DFT results

compound; space group; functional; shear modulus [GPa]; Young's modulus [GPa]
ZrMnGe; P-62m; r²SCAN; 80; 195